Computed values

When orthorhombic Sc2Ni2Si in No. 71 is calculated with r²SCAN, the unscreened free-electron (Drude) plasma energy is 4.35 eV, the minimum unscreened plasma energy over polarizations is 2.63 eV, the lowest plasmon excitation energy is 15.32 eV, the localized surface plasmon resonance quality factor −ε1/ε2 at 633 nm is 0.05, the solar absorptance αs (opaque) is 43 % and the T_vis of a 10 nm film is 30 %.

When HfCu4In in F-43m is calculated with r²SCAN, the unscreened free-electron (Drude) plasma energy is 3.92 eV, the lowest plasmon excitation energy is 13.29 eV, the localized surface plasmon resonance quality factor −ε1/ε2 at 633 nm is 0.43, the solar absorptance αs (opaque) is 35 %, the T_vis of a 10 nm film is 16 % and the mean ε2 over 800–2500 nm (interband only, no Drude term) is 33.

We ran r²SCAN on orthorhombic Pt3Si2 in No. 63 and found that its unscreened free-electron (Drude) plasma energy is 5.60 eV, its minimum unscreened plasma energy over polarizations is 4.31 eV, its lowest plasmon excitation energy is 21.36 eV, its localized surface plasmon resonance quality factor −ε1/ε2 at 633 nm is 0.10, its solar absorptance αs (opaque) is 43 % and its T_vis of a 10 nm film is 31 %.

When ZrTiZn2 in P4/mmm is calculated with r²SCAN, the unscreened free-electron (Drude) plasma energy is 1.87 eV, the minimum unscreened plasma energy over polarizations is 1.71 eV, the lowest plasmon excitation energy is 15.21 eV, the localized surface plasmon resonance quality factor −ε1/ε2 at 633 nm is 0.05, the solar absorptance αs (opaque) is 44 % and the T_vis of a 10 nm film is 23 %.

When hexagonal Hf6AlSn2 in No. 189 is calculated with r²SCAN, the unscreened free-electron (Drude) plasma energy is 2.87 eV, the minimum unscreened plasma energy over polarizations is 1.96 eV, the lowest plasmon excitation energy is 16.17 eV, the localized surface plasmon resonance quality factor −ε1/ε2 at 633 nm is 0.04, the solar absorptance αs (opaque) is 47 % and the T_vis of a 10 nm film is 24 %.

When orthorhombic Nb5Co in No. 65 is calculated with r²SCAN, the unscreened free-electron (Drude) plasma energy is 5.84 eV, the minimum unscreened plasma energy over polarizations is 5.43 eV, the lowest plasmon excitation energy is 13.39 eV, the localized surface plasmon resonance quality factor −ε1/ε2 at 633 nm is 0.28, the solar absorptance αs (opaque) is 32 % and the T_vis of a 10 nm film is 16 %.

When orthorhombic Hf4AuC2 in No. 63 is calculated with r²SCAN, the unscreened free-electron (Drude) plasma energy is 3.35 eV, the minimum unscreened plasma energy over polarizations is 2.23 eV, the lowest plasmon excitation energy is 15.95 eV, the localized surface plasmon resonance quality factor −ε1/ε2 at 633 nm is 0.08, the solar absorptance αs (opaque) is 49 % and the T_vis of a 10 nm film is 41 %.

We ran r²SCAN on cubic LaRh4Sn in No. 216 and found that its unscreened free-electron (Drude) plasma energy is 3.35 eV, its lowest plasmon excitation energy is 10.37 eV, its localized surface plasmon resonance quality factor −ε1/ε2 at 633 nm is 0.66, its solar absorptance αs (opaque) is 34 %, its T_vis of a 10 nm film is 20 % and its mean ε2 over 800–2500 nm (interband only, no Drude term) is 58.